Simulation summary

compound; space group; system; functional; remark; result
GeSi2N4; Pm; In substitutional on Si (In(Si)) (site 1 of 4), 1 out of 8; PBEsol; doubtful: the moment doesn't fit the electron count, so bands are partly filled on this k-mesh; "M_tot per cell 0.758 Bohr magnetons; largest local magnetic moment (spin contribution) 0.104 Bohr magnetons"
Mg8O7N; P4/mmm; far configuration; PBEsol; -; "M_tot per cell 2 Bohr magnetons; largest local magnetic moment (spin contribution) 0.467 Bohr magnetons; E_int of the pair (< 0 for attraction) -0.299 eV"